Task: estimate the r2SCAN+rVV10 result for the (100) face of Nd$_3$InS$_6$ [Pnnm] (remark: may be polar).
Answer: surface energy 1.1 J/m2

Q: What does r2SCAN+rVV10 give for the (010) face of In$_5$As$_3$Se$_3$ [Pmm2]?
A: The surface energy is 0.6 J/m2.

Task: estimate the r2SCAN+rVV10 result for the (111) face of β-germanium monotelluride.
Answer: surface energy 0.4 J/m2

Q: What does r2SCAN+rVV10 give for the (10-3) surface of ZrTiS6 [Pm]?
A: The surface energy is 0.3 J/m2.

Q: What does r2SCAN+rVV10 give for the (110) face of MgHg$_2$ZnTe$_4$ [I$\bar{4}$]?
A: The surface energy is 0.3 J/m2.

Q: What does r²SCAN give for the (001) face of Cu$_5$Sn [C2/m]?
A: The surface energy is 1.2 J/m2.

Task: estimate the r²SCAN result for the (01$\bar{1}$) face of scandium digermanate [P$\bar{1}$] (remark: perhaps lowered by a distortion).
Answer: surface energy 0.9 J/m2

Task: estimate the r²SCAN result for the (40-1) surface of Zn2TeS [Cm] (remark: may be polar).
Answer: surface energy 0.5 J/m2

Q: What does r²SCAN give for the (101) face of Ba$_2$CuScO$_4$ [P4/mmm]?
A: The surface energy is 0.9 J/m2.

Task: estimate the r²SCAN result for the (10$\bar{1}$1) face of Y$_2$AgTe [R$\bar{3}$m].
Answer: surface energy 0.8 J/m2

Task: estimate the r2SCAN+rVV10 result for the (041) face of CsNdZnTe$_3$ [Cmcm].
Answer: surface energy 0.4 J/m2

Task: estimate the r²SCAN result for the (132) face of Zr$_3$GeO [Cmcm].
Answer: surface energy 1.8 J/m2

Q: What does r²SCAN give for the (331) surface of Co2TiGe [Fm-3m]?
A: The surface energy is 2.4 J/m2.

Q: What does r²SCAN give for the (150) face of Mg$_4$ZnSe$_5$ [Cmc2$_1$]?
A: The surface energy is 0.5 J/m2.

Task: estimate the r2SCAN+rVV10 result for the (11$\bar{1}$) face of Cs$_2$(O$_2$)Br [C2/m].
Answer: surface energy 0.2 J/m2

Task: estimate the r2SCAN+rVV10 result for the (01$\bar{1}$2) face of Ac$_3$SnSe$_2$ [P$\bar{3}$m1].
Answer: surface energy 0.7 J/m2

Task: estimate the r²SCAN result for the (100) face of MnGaGe [P4/nmm].
Answer: surface energy 1.0 J/m2

Q: What does r²SCAN give for the (001) face of Fe$_2$NiB [I$\bar{4}$]?
A: The surface energy is 2.6 J/m2.

Task: estimate the r2SCAN+rVV10 result for the (01-12) surface of HgSn2As2 [R-3m].
Answer: surface energy 0.5 J/m2

Task: estimate the r2SCAN+rVV10 result for the (221) surface of SnH6S2Cl6 [P213] (remark: perhaps lowered by a distortion).
Answer: surface energy 0.2 J/m2

Task: estimate the r²SCAN result for the (311) surface of CsMgNbO4 [F-43m].
Answer: surface energy 0.7 J/m2

Task: estimate the r²SCAN result for the (001) face of Hf$_3$TiO$_8$ [I$\bar{4}$2m].
Answer: surface energy 1.3 J/m2

Q: What does r²SCAN give for the (11$\bar{2}$3) face of Cr$_3$N$_2$ [R$\bar{3}$c]?
A: The surface energy is 1.6 J/m2.

Task: estimate the r²SCAN result for the (111) face of AuBe5-type ZrCu$_5$.
Answer: surface energy 1.8 J/m2